Task: estimate the r2SCAN+rVV10 result for the reaction CH3* + H* → CH4(g) (recombinative desorption) at two bonded surface atoms (Ga-CH3 and N-H) on GaN(10-10), clean except for one Sc in the nearest like top site not bonded to the site (cell cross-section 1.32 nm² parallel to the surface).
Answer: d(C–H) at the TS (bond formed) 1.38 Å, transition-state interatomic distance of the Ga–C bond broken in the reaction 2.26 Å, transition-state interatomic distance of the N–H bond broken in the reaction 1.44 Å and lower bound on the imaginary frequency of the transition state 1525 cm-1